Simulation summary

crystal  symmetry  method  result
InPt₁₀Sn  C2/m, monoclinic  r²SCAN  average distance from In to its 12 nearest neighbors 2.831 angstrom; average distance from Sn to its 12 nearest neighbors 2.826 angstrom
ordered ZrZnAl₀.₅In₁.₅  Fmmm, orthorhombic  r²SCAN  average distance from In to its 12 nearest neighbors 3.005 angstrom